Computed values

When monoclinic InSeS (P2$_1$/c, no. 14) is calculated with r2SCAN+D3(BJ), the theoretical smallest direct gap is 1.927 eV. We ran DFT-r2SCAN on tetragonal LaY$_2$AlC (P4/mmm, no. 123) and found that its density of states within about 0.4 eV of the Fermi level is 0.458 states/eV per atom, its shear modulus (Hill average) is 54.48 GPa, its Young's modulus (Hill average) is 130.3 GPa, its highest zone-centre vibration of the computed cell is 462.7 cm⁻¹, its Poisson's ratio (Hill average) is 0.196 and its longitudinal speed of sound in a polycrystal is 5.536 km/s. When trigonal WMo$_3$Se$_4$Te$_4$ (P3m1, no. 156) is calculated with r2SCAN+D3(BJ), the volume is 22.8 Å³/atom. We ran DFT-r2SCAN on orthorhombic Ba$_5$SSe$_4$ (Immm, no. 71) and found that its lowest optical phonon at the zone centre (negative if imaginary) is 51.44 cm⁻¹, its mean lattice thermal conductivity at 300 K is 5.011 W/(m K) and its mean lattice thermal conductivity at 300 K with a single isotope of each element is 5.065 W/(m K).